Computed values

ZrTi4Be5 (P4/mmm, #123); r2SCAN+rVV10; K_0 127 GPa
BaYPd8B2 (P6/mmm, #191); r²SCAN; K_0 130 GPa